DFT results

r2SCAN+rVV10 predicts that Sr₂Ge (Fm3̄m, No. 225) has a total magnetic moment per atom of 0.00 Bohr magnetons per atom.

r2SCAN+rVV10 predicts that SrNaN (C2/m, No. 12) has a total magnetic moment per atom of 0.00 Bohr magnetons per atom.

r²SCAN gives Mn₃Si₂Te₆ (P3̄1c, No. 163) a total magnetic moment per atom of 0.45 Bohr magnetons per atom.

r2SCAN+rVV10 gives Li4Cu3Cr6Se12 (P1) a total magnetic moment per atom of 0.76 Bohr magnetons per atom.

GGA-PBE gives C15 Cr₂Hf a total magnetic moment per atom of 0.00 Bohr magnetons per atom.

r²SCAN gives AlAcSi₂ (P3̄m1, No. 164) a total magnetic moment per atom of 0.00 Bohr magnetons per atom.

r²SCAN gives TiKrCl₃ (P6₃/mmc, No. 194) a total magnetic moment per atom of 0.00 Bohr magnetons per atom.

r2SCAN+U gives Rb₃NiO₅C (P1̄, No. 2) a total magnetic moment per atom of 0.00 Bohr magnetons per atom.

r2SCAN+rVV10 gives Rb3MoOCl4 (P4/mmm) a total magnetic moment per atom of 0.08 Bohr magnetons per atom.

GGA-PBE predicts that Co₃V₂TiSb₃ (Imm2, No. 44) has a total magnetic moment per atom of 0.22 Bohr magnetons per atom.

r2SCAN+U+rVV10 gives Cr₂HgO₄ (Fd3̄m, No. 227) a total magnetic moment per atom of 0.86 Bohr magnetons per atom.

r2SCAN+rVV10 predicts that K₃As₂F₉ (R32, No. 155) has a total magnetic moment per atom of 0.00 Bohr magnetons per atom.

r²SCAN gives Pt₂TlS₃ (P3̄m1, No. 164) a total magnetic moment per atom of 0.00 Bohr magnetons per atom.

r2SCANh predicts that Ba2BN2H (Cmcm) has a total magnetic moment per atom of 0.00 Bohr magnetons per atom.

GGA-PBE gives Be₂FeP₂ (P3̄m1, No. 164) a total magnetic moment per atom of 0.00 Bohr magnetons per atom.

GGA-PBE gives NiS₂ (P2₁/c, No. 14) a total magnetic moment per atom of 0.00 Bohr magnetons per atom.

r2SCAN+U gives FeSb₃O₈ (Amm2, No. 38) (remark: the magnetic order is undecided) a total magnetic moment per atom of 0.02 Bohr magnetons per atom.

r²SCAN gives Li2Mg7 (P-31m) a total magnetic moment per atom of 0.00 Bohr magnetons per atom.

r²SCAN gives NiCoAl2S4 (I-4) a total magnetic moment per atom of 0.38 Bohr magnetons per atom.

r²SCAN predicts that Ru₃FeCe₂ (R3̄m, No. 166) has a total magnetic moment per atom of 0.00 Bohr magnetons per atom.

r²SCAN predicts that NiMoP₈ (P3̄1c, No. 163) has a total magnetic moment per atom of 0.00 Bohr magnetons per atom.

r²SCAN predicts that SnAlRh₄Mn₂ (P4/mmm, No. 123) has a total magnetic moment per atom of 1.16 Bohr magnetons per atom.

r²SCAN predicts that MnCoBaOS₂ (Pmm2, No. 25) has a total magnetic moment per atom of 0.00 Bohr magnetons per atom.

GGA-PBE predicts that CrMnRbCl₆ (R3, No. 146) has a total magnetic moment per atom of 0.89 Bohr magnetons per atom.

r²SCAN predicts that Ga₂Mn₃O₈ (C2/m, No. 12) has a total magnetic moment per atom of 0.00 Bohr magnetons per atom.

r2SCAN+rVV10 predicts that CsC6P (C2/m) has a total magnetic moment per atom of 0.00 Bohr magnetons per atom.

r²SCAN gives ordered Zr₂.₅Ti₀.₅O (P2₁, No. 4) a total magnetic moment per atom of 0.00 Bohr magnetons per atom.

r²SCAN gives Ni₆Mn₂H₅ (R3̄m, No. 166) a total magnetic moment per atom of 0.81 Bohr magnetons per atom.

GGA-PBE gives Pb₂BrF₃ (P3̄m1, No. 164) a total magnetic moment per atom of 0.00 Bohr magnetons per atom.

r²SCAN predicts that Hf₂UN₂ (R3̄m, No. 166) has a total magnetic moment per atom of 0.00 Bohr magnetons per atom.

r2SCAN+rVV10 gives TiCsF₄ (P4/mmm, No. 123) a total magnetic moment per atom of 0.00 Bohr magnetons per atom.

r²SCAN predicts that SrCdGeSe4 (Ama2) has a total magnetic moment per atom of 0.00 Bohr magnetons per atom.